DFT results

| Compound | Space group | System | Theory | Depth of the highest occupied state below the vacuum level in an isolated layer [eV] | Vacuum level difference across the freestanding monolayer [eV] | Calculated band gap increase from bulk to freestanding monolayer [eV] | Total magnetic moment per area of an isolated single layer [μB per nm²] | Energy per unit area required to peel a layer from the bulk [meV/Å^2] |
|---|---|---|---|---|---|---|---|---|
| rhombohedral PtTe (platinum telluride) | #166 | orbitals: Pt Te | r²SCAN+rVV10 | 4.77 | 0.00 | 0.00 | 0 | 41.3 |
| Ta2CTe2 | P3m1 | - | vdW-DF-cx | 4.18 | 0.10 | 0.00 | 0 | 26.3 |
| CdI2-type RhTe2 | - | - | r²SCAN+rVV10 | 5.20 | 0.00 | 0.00 | 0 | 44.7 |